## tetragonal Pt9Zn2Ga (space group P4/mmm)
DFT-r2SCAN results
reflectance (450 nm): 63 %
reflectance (550 nm): 66 %
reflectance (633 nm): 57 %
reflectance (650 nm): 56 %

## Zr2TaRu (space group Imm2)
DFT-r2SCAN results
reflectance (450 nm): 56 %
reflectance (550 nm): 61 %
reflectance (633 nm): 61 %
reflectance (650 nm): 60 %

## rhombohedral Sc4IrPt2 (space group R-3m)
DFT-r2SCAN results
reflectance (450 nm): 36 %
reflectance (550 nm): 52 %
reflectance (633 nm): 55 %
reflectance (650 nm): 55 %

## orthorhombic Y5PtAg2 (space group Pbam)
DFT-r2SCAN results
reflectance (450 nm): 42 %
reflectance (550 nm): 50 %
reflectance (633 nm): 56 %
reflectance (650 nm): 57 %

## cubic FeIrAl2 (space group Fm-3m)
DFT-r2SCAN results
reflectance (450 nm): 46 %
reflectance (550 nm): 56 %
reflectance (633 nm): 53 %
reflectance (650 nm): 53 %

## Nb5W4 (space group I4/mmm)
DFT-r2SCAN results
reflectance (450 nm): 55 %
reflectance (550 nm): 57 %
reflectance (633 nm): 59 %
reflectance (650 nm): 59 %

## cubic Nb6VSn (space group Pm-3)
DFT-r2SCAN results
reflectance (450 nm): 57 %
reflectance (550 nm): 61 %
reflectance (633 nm): 64 %
reflectance (650 nm): 64 %

## orthorhombic IrInGa (space group Pnma)
DFT-r2SCAN results
reflectance (450 nm): 44 %
reflectance (550 nm): 47 %
reflectance (633 nm): 49 %
reflectance (650 nm): 51 %

## monoclinic Ba3Pd4Zn2 (space group C2/m)
DFT-r2SCAN results
reflectance (450 nm): 42 %
reflectance (550 nm): 45 %
reflectance (633 nm): 46 %
reflectance (650 nm): 46 %

## orthorhombic LaCu6Zn6 (space group Immm)
DFT-r2SCAN results
reflectance (450 nm): 61 %
reflectance (550 nm): 67 %
reflectance (633 nm): 71 %
reflectance (650 nm): 71 %

## monoclinic Sr2CaGe2N2 (space group P21/m)
DFT-r2SCAN results
reflectance (450 nm): 31 %
reflectance (550 nm): 31 %
reflectance (633 nm): 25 %
reflectance (650 nm): 24 %

## hexagonal Hf6Sn2As (space group P-62m)
DFT-r2SCAN results
reflectance (450 nm): 44 %
reflectance (550 nm): 61 %
reflectance (633 nm): 55 %
reflectance (650 nm): 55 %